Computed values

[r2SCAN meta-GGA] Zr15HgPb16O48(01-12) surface (space group R3) (remark: may be polar): surface energy = 0.82 J/m²
[r2SCAN meta-GGA] Tc2Mo2Ti3(110) surface (space group I4/mmm): surface energy = 2.54 J/m²
[r2SCAN+rVV10] SnP2N4 (space group Cmm2), (111) surface (remark: may be polar): surface energy = 1.58 J/m²
[r2SCAN meta-GGA] SnZr4B2N2(10-10) surface (space group P3m1): surface energy = 2.13 J/m²
[r2SCAN meta-GGA] CdZr2O(10-12) surface (space group P6_3/mmc): surface energy = 1.32 J/m²
[r2SCAN meta-GGA] Zn5O4F2(100) surface (space group Cm) (remark: may be polar): surface energy = 0.37 J/m²
[r2SCAN+U+rVV10] VTlO3(010) surface (space group Pbcm), alternative termination: surface energy = 0.52 J/m²
[r2SCAN meta-GGA] Al2Ta3C(211) surface (space group P4_132): surface energy = 2.69 J/m²
[r2SCAN+rVV10] Sn2TlMg2As5(111) surface (space group P-4) (remark: may be polar): surface energy = 0.78 J/m²
[r2SCAN meta-GGA] Zr11HgPb12O36(1-21) surface (space group P1) (remark: perhaps lowered by a distortion): surface energy = 0.82 J/m²
[r2SCAN meta-GGA] AlRuFe2Sc2(310) surface (space group C2/m): surface energy = 1.90 J/m²
[r2SCAN meta-GGA] PbAs2O6(11-22) surface (space group P-31m): surface energy = 0.56 J/m²
[r2SCAN meta-GGA] Bi4Sr9Ba3I4Br8(100) surface (space group P4/mmm): surface energy = 0.26 J/m²
[r2SCAN meta-GGA] Ir2Rh5Ta4Hf2Sb7(10-1) surface (space group C2): surface energy = 1.80 J/m²
[r2SCAN meta-GGA] GaYbCsSe3(131) surface (space group Cmcm): surface energy = 0.37 J/m²
[r2SCAN meta-GGA] Mo8AuNa15O32(001) surface (space group C2/m): surface energy = 0.46 J/m²